Calculated properties

Formula, System, Method, Remark, Dissociation energy at 0 K [eV]
CH2Cl⁻(g) → CHCl(g) + H⁻(g), -, ωB97M-V//ωB97X-D3(BJ), not checked against measurements; a ground state's spin is unsure, 4.19
the gas-phase dissociation SeOF3⁻ → SeF3 + O⁻, -, ωB97M-V//ωB97X-D3(BJ), not checked against measurements, 6.25
the gas-phase dissociation CF3CF=CHF⁺ → CF3CFCF + H⁺, "parent molecule: (Z)-1,2,3,3,3-pentafluoropropene", ωB97M-V//ωB97X-D3(BJ), not checked against measurements, 8.02
gas-phase dissociation SnEt4⁺ → SnEt3 + C2H5⁺, -, ωB97M-V//ωB97X-D3(BJ), not checked against measurements, 2.82
gas-phase dissociation Ni(CO)3(NMe3)⁻ (in loosely held pieces) → Ni(CO)2(NMe3)⁻ + CO, -, ωB97M-V//ωB97X-D3(BJ), not checked against measurements; the double hybrid and the other functionals disagree, 1.54
C2F⁻(g) → CF(g) + C⁻(g), parent molecule: fluoroethynyl radical, ωB97M-V//ωB97X-D3(BJ), not checked against measurements, 7.08
unimolecular decomposition SiF2BrI⁻ → F + SiFBrI⁻ in vacuum, -, ωB97M-V//ωB97X-D3(BJ), not checked against measurements, 4.53
gas-phase dissociation SiEt(NMe2)2⁻ → SiEt(NMe2)⁻ + NMe2, -, ωB97M-V//ωB97X-D3(BJ), not checked against measurements, 3.37
gas-phase dissociation Mo(OMe)⁺ → Mo⁺ + OCH3, -, ωB97M-V//ωB97X-D3(BJ), not checked against measurements, 2.82
gas-phase dissociation MoO2Cl2(NMe3)⁺ (in loosely held pieces) → MoOCl2(NMe3) + O⁺, -, ωB97M-V//ωB97X-D3(BJ), not checked against measurements; a ground state's spin is unsure, 10.79
Hf(CF3)Cl3⁻(g) → HfCl3(g) + CF3⁻(g), -, ωB97M-V//ωB97X-D3(BJ), not checked against measurements, 2.99
gas-phase fragmentation of the MoBr⁻ anion to Mo⁻ and atomic Br, -, ωB97M-V//ωB97X-D3(BJ), "not checked against measurements; includes a large, rough spin-orbit shift", 3.83